| crystal | space group | functional | ρ_calc [g/cc] | energy above the convex hull of competing phases [meV per atom] | atomisation energy per atom [eV/atom] | D(EF) [per eV per atom] |
|---|---|---|---|---|---|---|
| KC8Br | Cmmm | r2SCAN+rVV10 | 2.47 | 46 | 6.76 | 0.00 |